First-principles data

With rev-vdW-DF2, we obtain for the band of the twist of SiH2 bonded to Cl and O (one mode per cell) at the reacting site after the step O-SiMe3* + SiH2Cl2 → O-SiH2Cl* + SiMe3Cl (earlier: SiMe3(NMe2) binds at O-H and loses NMe2 as HNMe2) on low-cristobalite SiO2(101) (single-silanol coverage: 4.9 nm⁻²) (1.6 nm² cell) (remark: not checked against measurements; the product may have lower forms) an infrared intensity (per cell, field normal to the surface) of 0.9 km/mol.
Calculations on the band of the bend of CH bonded to two C and two Ru (mixed with the skeletal bend at CH bonded to two C and two Ru; bend of CH bonded to two C and Ru; the lower in wavenumber of 2 such; one mode per cell) at the reacting site after the step RuCp2 → Ru(C5H5)* + C5H5* on clean Ru(0001) (1.0 nm² cell) with PBEsol (remark: not checked against measurements; the product may have lower forms) yield an infrared intensity (per cell, field normal to the surface) of 1.6 km/mol.
Calculations on the band of the symmetric Ru-C stretch of CH bonded to two C and Ru (one mode per cell) at the reacting site after the step O-H* + RuCp2 → O-Ru(C5H5)* + CpH on hydroxylated α-Al2O3(0001) (15.3 bridging OH/nm²) (1.4 nm² cell) with PBEsol (remark: not checked against measurements; the product may have lower forms; less sure, as it couples to atoms that were held) yield an infrared intensity (per cell, field normal to the surface) of 3.8 km/mol.
Calculations on the band of the O-H stretch of weakly hydrogen-bonded OH bonded to three La (the lower in wavenumber of 2 such; one mode per cell) at the reacting site before the step O-H* + MoO2Cl2 → O-MoO2Cl* + HCl on hydroxylated h-La2O3(0001) (10.0 OH nm⁻²) (1.2 nm² cell) with PBEsol (remark: not checked against measurements; one of several forms of this termination; rough, from few k-points) yield an infrared intensity (per cell, summed over both in-plane directions) of 60 km/mol.
Calculations on the band of the Si-H stretch of SiH bonded to three Si (2 modes per cell) beside the reacting site before the step SiH2Cl2(g) → SiH2Cl* + Cl* (at two bonded surface atoms (bare Si and bare Si)) on Si(110) surface with all other sites capped by H (1.3 nm² cell) with PBEsol (remark: not checked against measurements) yield an infrared intensity (per cell, field normal to the surface) of 14 km/mol.
With PBEsol, we obtain for the band of the rock of CH3 bonded to N (mixed with the antisymmetric deformation of CH3 bonded to N; the highest in wavenumber of 4 such; 2 modes per cell) at the reacting site after the step N-H* + Hf(NMe2)4 → N-Hf(NMe2)3* + HNMe2 on amorphous Si3N4 with 4.3 NH2 and 4.3 NH per nm² (1.2 nm² cell) (remark: not checked against measurements; one small patch, and a learned potential made the glass; the product may have lower forms; rough, from few k-points) an infrared intensity (per cell, summed over both in-plane directions) of 55 km/mol.
Calculations on the band of the antisymmetric Ti-O stretch of OH bonded to three Ti (2 modes per cell) at the reacting site before the step O-H* + SiMe3(NMe2) → O-SiMe3* + HNMe2 on TiN(111), with a full layer of O in the places of the next N, and H on one O in three (0.9 nm² cell) with PBEsol (remark: not checked against measurements; an idealized termination; less sure, as it couples to atoms that were held) yield an infrared intensity (per cell, field normal to the surface) of 0.0 km/mol.
With PBEsol, we obtain for the band of the O-H stretch of hydrogen-bonded OH bonded to Mo (one mode per cell) at the reacting site after the step O-MoO2Cl* + H2O → O-MoO2(OH)* + HCl (earlier: MoO2Cl2 binds at O-H and loses Cl as HCl) on a-InGaZnO4 surface at a coverage of 6.9 OH/nm² (1.2 nm² cell) (remark: not checked against measurements; one small patch, and a learned potential made the glass; the product may have lower forms; rough, from few k-points) an infrared intensity (per cell, summed over both in-plane directions) of 4800 km/mol.
With rev-vdW-DF2, we obtain for the band of the rock of CH3 bonded to C (mixed with the bend of CH bonded to two C and N; the 4th highest in wavenumber of 8 such; 2 modes per cell) at the reacting site after the step SiH3(NiPr2) → SiH3* + NiPr2* on clean Mo(110) (1.1 nm² cell) (remark: not checked against measurements; the product may have lower forms) an infrared intensity (per cell, field normal to the surface) of 0.3 km/mol.
With rev-vdW-DF2, we obtain for the band of the Si-O stretch of OH bonded to Si (the higher in wavenumber of 2 such; one mode per cell) at the reacting site before the step O-H* + MoO2Cl2 → O-MoO2Cl* + HCl on OH-terminated 4H-SiC(0001) (one OH per surface Si atom) (1.0 nm² cell) (remark: not checked against measurements; an idealized termination) an infrared intensity (per cell, field normal to the surface) of 260 km/mol.
With PBEsol, we obtain for the band of the symmetric Mo-O stretch of O bonded to Mo (one mode per cell) at the reacting site after the step O-H* + MoO2Cl2 → O-MoO2Cl* + HCl on GaAs(110), with one OH on each top Ga and one H on each top As (1.4 nm² cell) (remark: not checked against measurements; the product may have lower forms; rough, from few k-points) an infrared intensity (per cell, summed over both in-plane directions) of 110 km/mol.
Calculations on the band of the antisymmetric deformation of SiH3 bonded to Ge (2 modes per cell) at the reacting site before the step SiH3* → SiH* + H2(g) (at two bonded surface atoms (Ge-SiH3 and Ge-H)) on otherwise H-covered Ge(110) (1.4 nm² cell) with r2SCAN+rVV10 (remark: not checked against measurements) yield an infrared intensity (per cell, field normal to the surface) of 3.9 km/mol.
Calculations on the band of the umbrella of CH3 bonded to Ir (one mode per cell) at the reacting site after the step SiMe3* → SiMe2* + Me* (earlier: SiMe3(NMe2) dissociates at its bond to NMe2) on clean Ir(111) (1.0 nm² cell) with r2SCAN+rVV10 (remark: not checked against measurements; the product may have lower forms) yield an infrared intensity (per cell, field normal to the surface) of 0.0 km/mol.
With PBEsol, we obtain for the band of the bend of CH bonded to two C (mixed with the C-C stretch of CH bonded to two C; the 4th highest in wavenumber of 6 such; one mode per cell) at the reacting site after the step RuCp2 → Ru(C5H5)* + C5H5* on clean Al(111) (1.1 nm² cell) (remark: not checked against measurements; the product may have lower forms) an infrared intensity (per cell, field normal to the surface) of 0.0 km/mol.
With PBEsol, we obtain for the band of the symmetric Si-C stretch of CH3 bonded to Si (mixed with the Al-N stretch of N bonded to three Al and Si; skeletal bend at Al bonded to four N; the higher in wavenumber of 2 such; one mode per cell) at the reacting site after the step SiMe3(NMe2) → SiMe3* + NMe2* on bare (10-10) surface of AlN (0.9 nm² cell) (remark: not checked against measurements; the product may have lower forms; less sure, as it couples to atoms that were held) an infrared intensity (per cell, field normal to the surface) of 0.0 km/mol.
Calculations on the band of the bend of CH bonded to two C and three W (mixed with the bend of CH bonded to two C and W; the highest in wavenumber of 3 such; one mode per cell) at the reacting site after the step RuCp2 → Ru(C5H5)* + C5H5* on clean W(110) (1.1 nm² cell) with PBEsol (remark: not checked against measurements; the product may have lower forms) yield an infrared intensity (per cell, field normal to the surface) of 0.0 km/mol.